Calculated properties

Crystal & Symmetry & System & Method & Remark & Result \\
\hline
Mg7Zn & Fm-3m & - & PET-MAD-S 1.6 (machine-learned potential) & without LO-TO splitting & highest Γ-point phonon frequency 287 cm^-1 \\
SrCa$_{3}$S$_{4}$ & #123 & - & vdW-DF2 & without LO-TO splitting & highest Γ-point phonon frequency 278 cm^-1 \\
Sc2HfAg & P4/mmm & - & DFT (r2SCAN) & - & ħω_p (directional average) 3.803 eV; ħω_p,ab 4.208 eV; ħω_p,c 2.823 eV; bulk resistivity × MFP, directional mean 12.50 10⁻¹⁶ Ω m²; (ρλ)_ab 10.40 10⁻¹⁶ Ω m²; product of resistivity and electron mean free path along the c direction 20.98 10⁻¹⁶ Ω m² \\
YCd$_{2}$AsO$_{6}$ & #146 & cell parameters taken from YCd$_{2}$SbO$_{6}$ & DFT (r2SCAN) & - & lowest zone-center optical phonon frequency (negative if imaginary) 77.00 cm^-1; ε$_{∞}$ (isotropic average) 4.450; direction-averaged n(0) 2.109 \\